bulk crystalline CaF$_2$ (space group Fm-3m), etch reaction CaF2(s) + H2(g) → CaHF(g) + HF(g) | HSE06-D3(BJ)//r2SCAN+rVV10 (remark: only r2SCAN+rVV10 has a lab check's verdict) | overall reaction energy, normalised to the number of atoms removed 6.67 eV
gaseous In(CH2tBu)Cl2, name: dichloro(neopentyl)indium | binary-encounter-Bethe (BEB) theory on G0W0 levels//ωB97X-D3(BJ) (remark: not checked against measurements) | total electron-impact ionization cross section Q$_{ion}$(12 eV) 0.471 Å² | total electron-impact ionization cross section Q$_{ion}$(15 eV) 3.38 Å² | total electron-impact ionization cross section Q$_{ion}$(20 eV) 9.21 Å² | total electron-impact ionization cross section Q$_{ion}$(30 eV) 17.3 Å² | total electron-impact ionization cross section Q$_{ion}$(50 eV) 23.9 Å² | total electron-impact ionization cross section Q$_{ion}$(70 eV) 25.2 Å²
F-terminated amorphous HfO$_2$ (6.7 F nm⁻²), C atom (bonded to 3 H and Si; one of 3 alike) of intact adsorbed SiMe3Cl, coverage 0.84 per nm² | r2SCAN+rVV10 (remark: one small patch, and a learned potential made the glass; the surface is metastable, as it has a lower form) | d_C-H 1.09 Å | d_C-Si 1.85 Å | z − z(top heavy atom of the adsorbate-free surface) 1.9 Å
β-ZrF$_4$(100) with one ZrF$_4$ adunit, reaction Zr(acnac)3* + F* → ZrF(acnac)3(g) (acnac = 4-iminopent-2-en-2-olate) at the added Zr atom (originally bonded to 6 F), 1.54 nm² cell | HSE06-D3(BJ)//r2SCAN+rVV10 (remark: not checked against measurements; a state may be metastable) | energy change on desorption of the etch product 3.29 eV
hydrogen-passivated Si$_{0.5}$Ge$_{0.5}$(100)-2×1 surface with a single H bonded to every dimer atom, etch step (*Ge)2(*SiH)Ge• + CH3F(g) → (*Ge)2(*SiH)GeF + CH3(g) (the dangling bond taking F from CH3F), 1.22 nm² cell | rev-vdW-DF2//r2SCAN+rVV10 (remark: not checked against measurements; one random arrangement of the alloy) | energy change on adsorption of the intact reactant (negative if bound) -0.22 eV | reaction energy from separated reactants to separated products 0.18 eV | relative energy of the adsorbed product state (separated reactants = 0) 0.05 eV | energy required to desorb the volatile reaction product 0.13 eV
theta-alumina, magnesium dopant on an aluminum site neighboring an oxygen vacancy, charge 0, spin 1/2, on the O site with 3 Al at a mean 1.83 Å and the Al site with 6 O at a mean 1.93 Å, about C1 symmetry | PBEsol on HSE06 geometries (remark: this charge is never the stable one) | sum of Al atomic spin populations 0.58 electrons | sum of Mg atomic spin populations 0.11 electrons | sum of O atomic spin populations 0.32 electrons
slab model of the monoclinic HfO$_2$ (111) surface (P21/c, free-standing, 6 cation layers), bare, doped with 1 Ti for Hf per 49 Å² cell, dopants in the second cation layer | r2SCAN+rVV10 (remark: this method missed its lab check) | energy change on moving Ti from the slab centre to this site (negative if favourable) -0.133 eV per Ti
bare monoclinic ZrO2(-111), ligand transfer O* + PCl3 → O-PCl2* + Cl*, which hands Cl to a top Zr atom (originally bonded to 6 O), 1.33 nm² cell | r2SCAN+rVV10 (remark: not checked against measurements; other bonds change too) | reaction energy with the separated reactants as the zero of energy -2.92 eV
BCl$_2$CH$_2$CH$_3$ + Zn(C$_2$H$_5$)$_2$ → BCl(CH$_2$CH$_3$)$_2$ + Zn(C$_2$H$_5$)Cl (gas-phase ligand exchange) | PBE0-D3(BJ)//ωB97X-D3(BJ) (remark: not checked against measurements) | activation enthalpy at 298 K relative to the separated reactants on the singlet surface 4.0 kJ/mol
bare WC(0001), ending in W, ordered monolayer of the thiol C18H38S (R-SH → RS* + ½ H2, R = octadecyl), 5.47 molecules per nm², 2 per cell | BEEF-vdW on rev-vdW-DF2 geometries (remark: not checked against measurements) | SAM formation energy per molecule vs the unfunctionalized surface and gas-phase precursor (negative if exothermic) -2.64 eV | Φ$_{bare}$ 5.09 eV
gas-phase reaction between IrH(PF$_3$)$_4$ and NH$_2$ yielding Ir(PF$_3$)$_4$ and NH$_3$ by abstraction | transition-state theory with Eckart tunneling on ωB97M-V//ωB97X-D3(BJ) (remark: not checked against measurements; overstated, as the saddle lies below the reactants; strong spin-orbit coupling is left out) | common logarithm of the limiting high-pressure reaction probability per collision at 100 °C -4.0 | common logarithm of the limiting high-pressure reaction probability per collision at 200 °C -4.0 | common logarithm of the limiting high-pressure reaction probability per collision at 300 °C -4.1 | common logarithm of the limiting high-pressure reaction probability per collision at 400 °C -4.1
amorphous SiBCN containing 8 atomic percent hydrogen (modeled as Si$_{28}$B$_{24}$N$_{54}$C$_8$H$_{10}$), reaction Si-N + CH3OH → Si-OCH3 + H-N of one molecule with one Si-N bond, at one 1.84 Å bond picked for a low transition state and for a low product, with the attacked Si bonded to 4 N, and the leaving N to 3 Si at angles of 108° and 129° to the bond | PBE0-D3(BJ) on r2SCAN+rVV10 geometries (remark: barely checked against measurements; the glass is a bond-switching model; this glass's gap and easiest reactions may be those of defects; probably about 0.2 eV too low, to judge by coupled cluster on molecules) | saddle-point energy (isolated molecule + pristine glass taken as zero) -0.62 eV | barrier height from the molecule's lowest-energy configuration adjacent to the bond 0.43 eV